Simulation summary

When V(La)^× in monoclinic La2Cu2Ga in C2/m (35 atoms per supercell) is calculated with DFT-PBEsol (remark: doubtful: it relaxed to a cell whose proportions differ from the given one's by over 8%), the density of states within about 0.4 eV of the Fermi level is 0.806 states/eV per atom.
We ran DFT-HSE06 on orthorhombic La2Rh4Ga3Al in C222 and found that its density of states within about 0.4 eV of the Fermi level is 0.424 states/eV per atom.
We ran DFT-r2SCAN on Hf(Zr) (15-fold site) in monoclinic Zr2CoGe2 in C2/m (25% Hf doping) and found that its density of states within about 0.4 eV of the Fermi level is 0.614 states/eV per atom.
When rhombohedral Hf2NbTi2C5 in R-3m is calculated with DFT-HSE06, the density of states within about 0.4 eV of the Fermi level is 0.164 states/eV per atom.
When orthorhombic La2Au3Al4Ge in C222 is calculated with DFT-r2SCAN, the density of states within about 0.4 eV of the Fermi level is 0.378 states/eV per atom.
When monoclinic Y5ZrSb6 in C2/m is calculated with r²SCAN+SOC, the density of states within about 0.4 eV of the Fermi level is 0.277 states/eV per atom.
We ran r²SCAN+rVV10 on Zn(Co) (next to 10 Co and 2 W) in tetragonal WCo8 in I4/mmm (1 in every 24 substituted) and found that its density of states within about 0.4 eV of the Fermi level is 0.977 states/eV per atom, its spin polarisation near the Fermi level is -38.66 %, its net spin moment of the cell is 34.45 μB and its largest spin moment on one atom is 1.780 μB.
When Pt4Co3NiGa4 in P-1 is calculated with DFT-PBEsol, the density of states within about 0.4 eV of the Fermi level is 0.815 states/eV per atom, the spin polarisation near the Fermi level is -49.45 %, the highest zone-centre vibration of the computed cell is 243.9 cm⁻¹, the largest spin moment on one atom is 1.289 μB and the energy of mixing from PtNiGa and PtCoGa in the C2/m structure is 1.253 meV/atom.